Crystal & Space group & Theory & Volume [Å³/atom] \\
\hline
rhombohedral AuCd5Ga4 & R-3m & r²SCAN & 20.0 \\